Relaxed structures from a DFT study of B on Si's site next to Y on Hf's site in HfSiO4 (I41/amd)

They can include metastable forms, forms that only their symmetry keeps from distorting, and reference structures, such as a clean host or a free molecule. Many lattices were held, and may come from another functional. Learned potentials proposed many of the starting structures, and made any amorphous part.

A supercell with the defect (1 B, 29 Hf, 120 O, 29 Si and 1 Y atoms, charge -1, net moment 1 μB), relaxed in HSE06:
180
Lattice="9.8718 3.2906 8.9562 3.2906 -9.8718 -8.9562 -3.2906 9.8718 -8.9562" pbc="T T T"
O -0.006 0.437 -16.759
Si 0 1.645 -15.672
O 1.132 -1.652 -15.279
O 1.208 1.65 -14.585
Hf 3.294 1.641 -14.184
O 3.311 -0.39 -13.672
O -0.003 3.724 -13.1
Si 3.296 -1.646 -12.656
Hf 0.004 1.64 -12.686
O 2.065 -4.961 -12.257
O 2.072 1.666 -12.265
O 4.513 1.663 -12.268
O 2.066 -1.648 -11.585
O 4.493 -1.646 -11.56
Si 3.29 -4.941 -11.193
Si 3.294 1.649 -11.196
Hf 0.002 4.938 -11.192
O -0.001 0.424 -10.786
O 6.583 0.427 -10.795
O -0.005 2.851 -10.781
O 6.592 2.854 -10.783
O 3.29 -6.151 -10.105
O 3.278 -3.728 -10.108
O 3.288 0.437 -10.112
O 3.291 2.86 -10.108
Hf 3.292 -8.23 -9.701
Hf 3.298 -1.643 -9.697
Si -0.002 1.634 -9.703
Si 6.586 1.64 -9.709
Hf 3.291 4.933 -9.706
O 1.211 -1.655 -9.28
O 5.36 -1.642 -9.277
O -1.209 4.918 -9.297
O 1.216 4.913 -9.297
O 5.367 4.924 -9.29
O -1.243 8.233 -8.703
O 5.364 -4.905 -8.631
O 1.214 1.625 -8.626
O 5.366 1.641 -8.631
O 7.795 1.638 -8.622
Hf 3.291 -4.934 -8.214
Si 6.584 -1.638 -8.22
Hf 3.287 1.651 -8.21
Si 0.003 4.882 -8.21
Si 6.58 4.936 -8.21
O 3.291 -7.008 -7.791
O 3.282 -2.859 -7.79
O 3.285 -0.426 -7.793
O 3.287 3.732 -7.793
O 3.303 6.155 -7.819
O -0.003 3.653 -7.151
O 6.584 -2.845 -7.126
O 6.58 -0.428 -7.13
O 6.578 3.725 -7.128
O 0.014 6.049 -7.104
O 6.574 6.152 -7.128
Hf 6.58 -4.914 -6.716
Si 3.286 -1.641 -6.715
Hf -0.003 1.626 -6.712
Hf 6.57 1.645 -6.726
Si 3.293 4.957 -6.72
Y 0.03 8.228 -6.689
O 2.066 -4.938 -6.304
O 4.495 -4.927 -6.309
O 8.603 1.641 -6.284
O 2.073 1.651 -6.304
O 4.496 1.659 -6.31
O 2.426 8.227 -6.205
O 4.461 8.226 -6.083
O 2.073 -1.643 -5.634
O 4.502 -1.639 -5.637
O 8.659 -1.649 -5.638
O 2.084 4.947 -5.635
O 8.654 4.934 -5.638
O 4.51 4.956 -5.645
Si 3.286 -4.933 -5.224
Hf 6.582 -1.639 -5.232
Si 9.83 1.638 -5.221
Si 3.286 1.671 -5.222
Hf 0.003 4.941 -5.226
Hf 6.578 4.93 -5.222
B 3.375 8.227 -5.068
O 6.578 -6.145 -4.817
O 6.58 -3.716 -4.809
O -0.002 0.425 -4.803
O 6.565 0.432 -4.81
O -0.003 2.854 -4.813
O 6.564 2.864 -4.809
O 6.594 7.013 -4.813
O 0.018 6.97 -4.716
O 3.315 7.087 -4.158
O 3.317 9.369 -4.157
O 3.288 -3.716 -4.149
O 9.868 -3.739 -4.139
O 3.287 0.449 -4.149
O 9.854 0.424 -4.131
O 3.293 2.886 -4.145
O 9.855 2.853 -4.137
Hf 3.288 5.015 -3.754
Si 6.582 -4.937 -3.734
Hf 9.873 -1.657 -3.727
Hf 3.293 -1.633 -3.731
Si -0.003 1.647 -3.73
Si 6.575 1.647 -3.733
Si 6.587 8.223 -3.725
O 1.215 -1.645 -3.315
O 5.371 -1.643 -3.327
O 7.797 -1.646 -3.334
O 1.218 4.921 -3.31
O 7.795 4.933 -3.32
O 5.369 4.95 -3.324
O 5.368 -4.934 -2.654
O 7.795 -4.944 -2.653
O 1.211 1.647 -2.651
O 5.365 1.647 -2.65
O 7.79 1.65 -2.653
O 7.809 8.228 -2.656
O 5.392 8.219 -2.636
Si 6.588 -1.646 -2.252
Hf 3.292 8.229 -2.302
Hf 9.871 -4.96 -2.243
Hf 9.872 1.638 -2.234
Hf 3.289 1.671 -2.245
Si 6.58 4.938 -2.24
O 3.311 -2.855 -1.842
O 9.843 -2.87 -1.809
O 3.308 -0.419 -1.844
O 9.848 -0.443 -1.806
O 3.297 3.738 -1.826
O 3.289 6.163 -1.844
O 6.604 -2.862 -1.177
O 6.606 -0.429 -1.176
O 6.574 3.722 -1.16
O 6.591 6.148 -1.156
O 6.571 10.298 -1.163
Si 3.3 -1.636 -0.761
Hf 6.577 1.647 -0.751
Si 3.291 4.955 -0.755
Si 9.853 -1.658 -0.727
Hf 6.578 8.227 -0.745
O 11.085 -4.931 -0.331
O 8.655 1.644 -0.332
O 2.077 1.671 -0.34
O 4.505 1.672 -0.342
O 4.512 8.226 -0.332
O 11.071 -1.655 0.349
O 4.561 -1.641 0.273
O 8.653 4.908 0.331
O 4.506 4.967 0.327
O 8.646 -1.652 0.386
Hf 6.569 -1.645 0.724
Si 3.292 1.703 0.744
Hf 6.579 4.931 0.749
Si 9.868 1.632 0.75
Hf 6.598 11.513 0.754
O 6.593 0.426 1.137
O 6.576 2.849 1.161
O 6.592 7.004 1.164
O 6.581 9.43 1.157
O 9.863 0.416 1.831
O 9.87 2.842 1.835
O 3.288 2.931 1.803
O 3.303 0.535 1.85
Si 6.583 1.624 2.234
Si 6.586 8.22 2.241
Hf 9.874 -1.651 2.263
O 5.367 4.934 2.653
O 7.792 4.918 2.654
O 5.375 1.635 3.32
O 7.801 1.626 3.309
O 7.792 8.213 3.332
Hf 9.868 1.642 3.739
Si 6.579 4.913 3.738
O 9.883 -0.438 4.144
O 6.585 3.696 4.812
Hf 6.581 1.569 5.201
O 8.661 1.631 5.627
O 8.656 4.941 6.307
Si 9.867 1.643 6.719
O 9.851 2.866 7.787
